With LAK on r2SCAN geometries, we obtain for an O atom (bonded to 1 In, 1 Ga and 1 Zn; 2.43 Å from the defect) at an O vacancy (charge 0; the missing O was bonded to 2 In and 2 Zn; nearest metals In at 1.7 Å, Zn at 1.8 Å, In at 2.4 Å, Ga at 3.0 Å and Zn at 3.5 Å) in InGaZnO₄ with an amorphous structure (remark: such values missed their lab check; a learned potential made the glass; includes a lasting rearrangement of the glass) a quadrupole coupling C_Q of ¹⁷O of 4.58 MHz. With LAK on r2SCAN geometries, we obtain for an O atom (bonded to 1 Ga and 2 Zn; 3.03 Å from the defect) at an O vacancy (charge 0; the missing O was bonded to 4 Zn; nearest metals Zn at 1.6 Å, Zn at 1.7 Å, Zn at 1.7 Å, Zn at 1.9 Å and Zn at 3.7 Å) in a-Ga-Zn-O (cation ratio Ga:Zn = 1:5) (remark: such values missed their lab check; a learned potential made the glass) a quadrupole coupling C_Q of ¹⁷O of 3.16 MHz. With HSE06 on r2SCAN geometries, we obtain for an O atom (of a hydroxyl; neighbours Zn at 2.03 Å (which has 4 O), Zn at 2.05 Å (4 O), Zn at 2.17 Å (3 O); H at 0.966 Å; 0.97 Å from the defect) at an O vacancy holding two H (charge +2; as one H on metal and a hydroxyl; the missing O was bonded to 1 In, 2 Ga and 1 Zn; nearest metals Zn at 1.8 Å, In at 2.0 Å, Ga at 2.4 Å, Ga at 2.8 Å and Ga at 3.2 Å) in a-In–Ga–Zn–O with cation ratio In:Ga:Zn = 1:2:1 (remark: such values missed their lab check; a learned potential made the glass; includes a lasting rearrangement of the glass) a quadrupole coupling C_Q of ¹⁷O of -6.76 MHz and a field-gradient asymmetry η of 0.27. With r²SCAN, we obtain for an O atom (bonded to 2 In, 1 Ga and 1 Zn; 3.48 Å from the defect) at interstitial H (charge +1; as a hydroxyl; nearest metals Zn at 2.5 Å, In at 2.7 Å, Zn at 2.7 Å, In at 2.8 Å and Zn at 2.8 Å) in a-In–Ga–Zn–O with cation ratio In:Ga:Zn = 3:1:1 (remark: such values missed their lab check; a learned potential made the glass) a quadrupole coupling C_Q of ¹⁷O of 1.51 MHz and a field-gradient asymmetry η of 0.58. Calculations on an O atom (bonded to 1 In, 1 Ga and 2 Zn; 3.38 Å from the defect) at an O vacancy (charge 0; the missing O was bonded to 2 In and 1 Ga; nearest metals Ga at 1.6 Å, In at 1.9 Å, In at 2.6 Å, Zn at 2.7 Å and Zn at 2.9 Å) in a-In–Ga–Zn–O with cation ratio In:Ga:Zn = 2:1:1 with HSE06 on r2SCAN geometries (remark: such values missed their lab check; a learned potential made the glass) yield a quadrupole coupling C_Q of ¹⁷O of -3.98 MHz. Calculations on an O atom (bonded to 3 In and 1 Zn; 3.40 Å from the defect) at interstitial H (charge -1; as a hydroxyl; nearest metals Zn at 2.3 Å, Zn at 2.5 Å, Zn at 2.6 Å, In at 2.7 Å and Zn at 3.0 Å) in amorphous In-Zn oxide (In:Zn = 1:3) with r²SCAN (remark: such values missed their lab check; a learned potential made the glass; it may ionize in a larger cell; metals trap two of the electrons, and in HSE06 such forms are almost never as stable as charge +1) yield a quadrupole coupling C_Q of ¹⁷O of 3.41 MHz and a field-gradient asymmetry η of 0.16. With LAK on r2SCAN geometries, we obtain for an O atom (bonded to 3 Ga at 1.87 to 1.93 Å) (the higher in coupling of 2 such) in amorphous Ga-Zn oxide (Ga:Zn = 2:1) (defect-free, quenched sample 1) (remark: such values missed their lab check; a learned potential made the glass) a quadrupole coupling C_Q of ¹⁷O of 5.21 MHz. Calculations on an O atom (bonded to 3 In at 2.05 to 2.14 Å) in a-In-Ga-O (cation ratio In:Ga = 3:1) (defect-free quenched configuration #2) with LAK on r2SCAN geometries (remark: such values missed their lab check; a learned potential made the glass) yield a quadrupole coupling C_Q of ¹⁷O of 4.46 MHz. With LAK on r2SCAN geometries, we obtain for an O atom (bonded to 3 Ga at 1.84 to 1.98 Å) in a-In-Ga-O (cation ratio In:Ga = 1:2) (defect-free quenched configuration #1) (remark: such values missed their lab check; a learned potential made the glass) a quadrupole coupling C_Q of ¹⁷O of 3.67 MHz. Calculations on an O atom (bonded to 4 In; 3.06 Å from the defect) at an O vacancy (charge 0; the missing O was bonded to 4 In; nearest metals In at 1.8 Å, In at 2.0 Å, In at 2.6 Å, In at 3.0 Å and In at 3.7 Å) in In₂O₃ with an amorphous structure with LAK on r2SCAN geometries (remark: such values missed their lab check; a learned potential made the glass; it may ionize in a larger cell) yield a quadrupole coupling C_Q of ¹⁷O of -2.83 MHz. Calculations on an O atom (bonded to 3 In and 1 Zn; 2.46 Å from the defect) at interstitial H (charge +1; as a hydroxyl; nearest metals Ga at 2.4 Å, In at 2.6 Å, In at 2.6 Å, In at 2.9 Å and Ga at 3.2 Å) in a-In–Ga–Zn–O with cation ratio In:Ga:Zn = 4:1:1 with HSE06 on r2SCAN geometries (remark: such values missed their lab check; a learned potential made the glass) yield a quadrupole coupling C_Q of ¹⁷O of 2.08 MHz. Calculations on an O atom (bonded to 1 In and 3 Zn; 3.94 Å from the defect) at an O vacancy (charge +2; the missing O was bonded to 3 In and 2 Zn; nearest metals Zn at 2.2 Å, In at 2.4 Å, In at 2.4 Å, Zn at 2.4 Å and In at 2.6 Å) in a-In-Zn-O (cation ratio In:Zn = 1:2) with LAK on r2SCAN geometries (remark: such values missed their lab check; a learned potential made the glass) yield a quadrupole coupling C_Q of ¹⁷O of 1.97 MHz. Calculations on an O atom (bonded to 2 In, 1 Ga and 1 Zn at 1.82 to 2.45 Å) in a-In–Ga–Zn–O with cation ratio In:Ga:Zn = 5:1:6 (defect-free quenched configuration #4) with LAK on r2SCAN geometries (remark: such values missed their lab check; a learned potential made the glass) yield a quadrupole coupling C_Q of ¹⁷O of 3.80 MHz. With r²SCAN, we obtain for an O atom (bonded to 3 Ga; 3.19 Å from the defect) at an O vacancy (charge 0; the missing O was bonded to 1 In, 1 Ga and 1 Zn; nearest metals Ga at 1.4 Å, Zn at 1.5 Å, In at 2.8 Å, Ga at 3.3 Å and Zn at 3.5 Å) in a-In–Ga–Zn–O with cation ratio In:Ga:Zn = 1:1:4 (remark: such values missed their lab check; a learned potential made the glass) a quadrupole coupling C_Q of ¹⁷O of 4.84 MHz and a field-gradient asymmetry η of 0.20. Calculations on an O atom (bonded to 1 Ga and 3 Zn; 3.93 Å from the defect) at an O vacancy (charge 0; the missing O was bonded to 2 In and 2 Zn; nearest metals Zn at 1.7 Å, In at 2.2 Å, In at 2.6 Å, Zn at 3.0 Å and Ga at 3.1 Å) in a-In–Ga–Zn–O with cation ratio In:Ga:Zn = 1:1:2 with HSE06 on r2SCAN geometries (remark: such values missed their lab check; a learned potential made the glass) yield a quadrupole coupling C_Q of ¹⁷O of -1.98 MHz. With r²SCAN, we obtain for an O atom (bonded to 3 Ga; 3.17 Å from the defect) at interstitial H (charge +1; as a hydroxyl; nearest metals Ga at 2.3 Å, Ga at 2.5 Å, Ga at 2.5 Å, In at 2.6 Å and Zn at 3.0 Å) in a-In–Ga–Zn–O with cation ratio In:Ga:Zn = 2:2:1 (remark: such values missed their lab check; a learned potential made the glass) a quadrupole coupling C_Q of ¹⁷O of -2.84 MHz and a field-gradient asymmetry η of 0.85.